| Crystal | Symmetry | System | Functional | Result |
|---|---|---|---|---|
| NbSi6Ta2 | C222 | neutral vacancy on the tantalum sublattice, 36 atoms/cell | DFT (PBEsol) | density of states within about 0.4 eV of the Fermi energy 0.296 states/eV per atom |
| ordered Ga2S1.5Te1.5 | Cm | - | PBE+D3(BJ) | density of states within about 0.4 eV of the Fermi energy 0.265 states/eV per atom |
| Al3Ni | Cmmm | neutral vacancy on the nickel sublattice, 48 atoms/cell | DFT (PBE) | density of states within about 0.4 eV of the Fermi energy 0.409 states/eV per atom |
| Ca3La3Pb2 | R-3m | - | DFT (r2SCAN) | density of states within about 0.4 eV of the Fermi energy 0.762 states/eV per atom; modulus of rigidity (Hill average) 23.74 GPa; Young's modulus (Voigt–Reuss–Hill average) 57.86 GPa; elastic stiffness c11 73.12 GPa; elastic stiffness c12 23.25 GPa; elastic stiffness c13 12.73 GPa |
| CSi3 | Pm | neutral oxygen interstitial, 24 atoms/cell | RPBE | density of states within about 0.4 eV of the Fermi energy 0.162 states/eV per atom |
| Co2Pd | I4/mmm | - | DFT (PBE) | density of states within about 0.4 eV of the Fermi energy 1.056 states/eV per atom; degree of spin polarisation around E_F -65.75 %; highest spin moment of any atom 1.777 μ_B |
| Heusler GeLiPd2 | - | substitutional cobalt impurity at the palladium site, 1/16 substitution | DFT (r2SCAN) | density of states within about 0.4 eV of the Fermi energy 0.393 states/eV per atom; degree of spin polarisation around E_F 0.29 %; total magnetic moment per cell 2.222 μ_B; highest spin moment of any atom 1.692 μ_B |
| ordered PdSi0.5Ge0.5 | Pmc2_1 | substitutional aluminum impurity at the silicon site, 1/8 substitution | DFT (PBE) | density of states within about 0.4 eV of the Fermi energy 0.262 states/eV per atom |
| cubic Laves phase V2Zr | - | substitutional tantalum impurity at the zirconium site, 1/8 substitution | DFT (PBEsol) | density of states within about 0.4 eV of the Fermi energy 1.708 states/eV per atom |
| AsIn2Pt8 | P4/mmm | substitutional lead impurity at the indium site, 1/8 substitution | DFT (PBEsol) | density of states within about 0.4 eV of the Fermi energy 0.436 states/eV per atom |
| B2 AuY | Pm-3m | - | DFT (PBEsol) | density of states within about 0.4 eV of the Fermi energy 0.673 states/eV per atom |
| AgIn2Li2 | R3m | - | revTPSS | density of states within about 0.4 eV of the Fermi energy 0.217 states/eV per atom |